Computed values

Q: What does r²SCAN give for PtCoNi2Si2 (P4mm)?
A: The lattice constant a is 3.457 Å, the lattice constant c is 5.958 Å, the density is 9.971 g/cm³, the mean distance to the nearest neighbour is 2.273 Å and the mean distance from Co to its 13 nearest neighbours is 2.701 Å.

Task: estimate the PBEsol result for the (010) surface of MgZnS2 (Pmc21) (6.8 Å film).
Answer: surface energy 0.56 J/m2

Task: estimate the HSEsol result for Zn_i (q = 0) in Ba2MgAg3Zn4 (P-4m2) (30-atom simulation cell).
Answer: density of states within about 0.4 eV of the Fermi level 0.463 states/eV per atom

Q: What does TASK give for Ta_W in Mg3WO6 (P2_1/c) (1-in-4 replacement)?
A: The calculated widest gap near the Fermi level is 3.958 eV and the calculated gap between filled and empty levels is 0.000 eV.

Task: estimate the WC result for Ni_Al (q = 0) (next to 10 Al and 2 Ni) in nickel trialuminide (Pmmm) (32-atom simulation cell).
Answer: density of states within about 0.4 eV of the Fermi level 0.393 states/eV per atom

Q: What does LDA give for Ni_Ti (q = 0) in orthorhombic TiNiSi (vs. pure elements, 24 atoms/cell) (remark: doubtful: it includes the strain energy of another functional's geometry)?
A: The defect formation energy is 2.27 eV.

Task: estimate the HSE06 result for Ti6Ir5 (0 1 0) (Cmmm) (6.3 Å thick film).
Answer: calculated band gap 0.00 eV

Task: estimate the PBEsol result for a neutral Sr vacancy in SrHfIr2Al (I-4m2) (25-atom cell, from the pure elements).
Answer: defect formation energy 3.50 eV

Task: estimate the HSE06 result for a neutral Ir vacancy in Mg3IrCu2 (P-3m1) (48-atom cell).
Answer: density of states within about 0.4 eV of the Fermi level 0.262 states/eV per atom

Q: What does PBEsol give for Ni_Au (4-fold site) in BaAu2GaAl (Cmme) (1-in-12 replacement)?
A: The substitution energy is 0.92 eV.

Q: What does PBEsol+SOC give for Ti_In (site 2 of 5) in In5GaAs2Sb4 (Cm) (1-in-15 replacement) (remark: doubtful: the moment doesn't fit the electron count, so bands are partly filled on this k-mesh)?
A: The net spin moment of the cell is 0.838 μB, the largest spin moment on one atom is 0.723 μB and the largest orbital moment on one atom, in size is 0.014 μB.

Q: What does r²SCAN give for Cs3RbBr4F4 (Amm2)?
A: The shear modulus (Hill average) is 7.77 GPa, the Young's modulus (Hill average) is 20.69 GPa, the energy of mixing from RbBrF and CsBrF in the I4/mmm structure is 5.489 meV/atom, the Poisson's ratio (Hill average) is 0.332, the longitudinal speed of sound in a polycrystal is 2.755 km/s and the transverse speed of sound in a polycrystal is 1.383 km/s.

Task: estimate the PBEsol result for Pt5PdCu4 (P4/mmm) (remark: without LO-TO splitting).
Answer: top optical phonon 240 cm-1

Q: What does HSE06 give for CsRbNp2Cu2S6 (Amm2)?
A: The net moment is 0.50 μB/atom.

Q: What does HSEsol give for V_As (q = 0) (next to 3 Al and 1 Ga) in Ga3Al3N4As2 (P3m1) (36-atom simulation cell)?
A: The density of states within about 0.4 eV of the Fermi level is 0.088 states/eV per atom.

Task: estimate the r2SCAN+rVV10 result for Fe_V (5-fold site) in V4N3 (I4/mmm) (1-in-20 replacement) (remark: doubtful).
Answer: density of states within about 0.4 eV of the Fermi level 0.558 states/eV per atom, spin polarisation near the Fermi level 4.20 %, net spin moment of the cell 6.053 μB and largest spin moment on one atom 3.097 μB

Task: estimate the PBEsol result for Ca2Mg4Zn (0001) (R-3m) (7.4 Å thick film) (remark: doubtful).
Answer: work function 3.64 eV

Q: What does PBEsol give for Ru2NiCu (P4/mmm)?
A: The bulk modulus is 262 GPa.

Task: estimate the GAM result for a (10-11) film of Fe4Ni (about 8 Å thick ({733} on the underlying cubic axes), with Ru for the outermost Fe).
Answer: density of states within about 0.2 eV of the Fermi level 1.046 states/eV per atom, spin polarisation near the Fermi level -57.88 % and largest spin moment on one atom 2.938 μB

Task: estimate the HSE06 result for the (10-10) surface of Ca3Mg3In2Ga (P-62m) (6.9 Å film) (remark: doubtful: it includes the strain energy of another functional's geometry).
Answer: surface energy 0.86 J/m2

Task: estimate the r2SCAN+rVV10 result for the (10-10) surface of MgZrAl (P-62m) (20.4 Å film).
Answer: calculated band gap 0.00 eV

Task: estimate the LDA result for a neutral P vacancy (site 5 of 5) in In6AlP5Sb2 (R3m) (42-atom cell) (remark: doubtful).
Answer: net spin moment of the cell 0.423 μB and largest spin moment on one atom 0.060 μB

Task: estimate the EAM (force field) result for NiAgCu2 (11-20) (R-3m) (6.6 Å thick film).
Answer: surface energy 1.39 J/m2

Q: What does r²SCAN give for Mg2Ag3In (0 1 0) (Cmmm) (20.8 Å thick film)?
A: The surface energy is 0.73 J/m2.

Q: What does OFR2 give for LaRhSi2 (1 0 0) (P2_1/m) (8.8 Å thick film)?
A: The work function is 2.73 eV.

Task: estimate the r2SCAN+D3(BJ) result for P_S in LuSBr (Pmmn) (1-in-8 replacement).
Answer: lattice constant a 3.963 Å, lattice constant b 5.293 Å, lattice constant c 7.916 Å, mean distance from the doped site to its 4 nearest neighbours 2.721 Å and change in volume per atom -0.062 %

Task: estimate the PET-OMat-S (machine-learned potential) result for La5Cu4Zn (P4/mmm).
Answer: shear modulus (Hill average) 19.36 GPa, Young's modulus (Hill average) 51.52 GPa, elastic constant C11 74.00 GPa, elastic constant C12 40.24 GPa, elastic constant C13 39.71 GPa and elastic constant C33 69.89 GPa

Q: What does PBEsol give for V_Sc (q = 0) (6-fold site) in Sc3BC3 (P4/mmm) (vs. pure elements, 28 atoms/cell)?
A: The defect formation energy is 7.66 eV.

Q: What does r2SCAN+rVV10 give for V_Ni (q = 0) (site 3 of 3) in Y2Ni4ZnAs3 (P-4m2) (vs. pure elements, 30 atoms/cell)?
A: The defect formation energy is 0.53 eV.

Task: estimate the r²SCAN result for CaHfV2O8 (1 0 0) (I-4m2) (7.0 Å thick film).
Answer: ionization energy 7.81 eV

Task: estimate the r²SCAN result for In2Al3P3S3 (Pmm2).
Answer: density 3.245 g/cm³, mean distance to the nearest neighbour 2.336 Å, lattice constant a 3.912 Å, lattice constant b 11.90 Å, lattice constant c 5.491 Å and mean distance from Al to its 4 nearest neighbours 2.355 Å

Q: What does r²SCAN give for a (100) film of InGa3 (about 8 Å thick ({110} on the underlying tetragonal axes), with Sn for the outermost Ga)?
A: The work function is 4.23 eV.